| crystal | space group | system | method | calculated minimum direct energy gap [eV] |
|---|---|---|---|---|
| trigonal Ge₂Si | P3m1 | - | PBE0@PBE | 1.828 |
| monoclinic ordered Sc₀.₂₅In₀.₂₅Ga₀.₅N | Pm | uniaxial [100] strain of +4.5% | HSE06 | 2.290 |